| formula | case | theory | remark | shortest adsorbate-to-substrate I–Si bond distance [Å] |
|---|---|---|---|---|
| adsorbed atomic I on Ni/Si-terminated, (111)-oriented NiSi predosed with O to a coverage of 10.4 × 10¹⁴ atoms/cm² | surface cell area 1.54 nm² | rev-vdW-DF2 | the surface itself rearranges; the layer rearranges into a lower form than its reference; the layer has a lower arrangement that the search missed; may include a further rebuilding of the surface | 2.65 |